formula & space group & system & method & remark & result \\
\hline
LaSb$_{2}$O$_{4}$I & P4/mmm, tetragonal & - & DFT-HSE06 & without LO-TO splitting & maximum zone-center phonon frequency (no LO-TO splitting) 528 cm-1 \\
ordered Sn$_{0.5}$Ge$_{0.25}$Si$_{0.25}$ & R3m, rhombohedral & under biaxial strain of +3% in the (0001) plane, other dimensions fixed & DFT-r2SCAN & - & energy relative to the unstrained structure 20.88 meV atom⁻¹; half-trace of the in-plane stress tensor (compression negative) 3.858 GPa \\
CsLi2As & R-3m & - & DFT (LDA) & - & average volume per atom 25.4 A^3/atom \\
KSr2O6I & R-3 & - & PBEsol+D3(BJ) & - & lowest optical-branch frequency at the BZ center (negative for an imaginary mode) 94.13 cm-1; ε$_{∞}$ (isotropic average) 3.370; mean long-wavelength refractive index 1.836; Δn (n$_{e}$ − n$_{o}$) 0.006 \\
Al$_{5}$IrLa & P4/mmm, tetragonal & - & r²SCAN+SOC & - & ΔE$_{f}$ -0.62 eV per atom \\
NiPt$_{2}$Hf & P4/mmm, tetragonal & - & DFT-r2SCAN & - & electronic density of states near the Fermi level (within about 0.2 eV) 0.183 states/eV per atom; average Fermi velocity 3.332 10⁵ m/s; direction-averaged Drude plasma frequency 2.450 eV; in-plane Drude plasma frequency 2.412 eV; Drude ħω_p (c-axis component) 2.526 eV; mean ρ$_{0}$ × λ over crystal directions 62.91 10⁻¹⁶ Ω m² \\
Al$_{3}$MoTi$_{2}$ & Cmmm, orthorhombic & - & PET-MAD-S 1.6 (machine-learned potential) & - & Hill-averaged shear modulus G$_{H}$ 59.07 GPa; modulus of elasticity (Hill average) 152.4 GPa; Poisson's ratio from the Hill-averaged bulk and shear moduli 0.290; longitudinal acoustic velocity (polycrystalline average) 6.449 km/s; v$_{t}$ (polycrystal) 3.508 km/s; θ$_{D}$ from elastic constants 465.1 K \\
Cd$_{3}$BeSeTe$_{3}$ & Cm, monoclinic & - & DFT-PBEsol & without LO-TO splitting & maximum zone-center phonon frequency (no LO-TO splitting) 427 cm-1 \\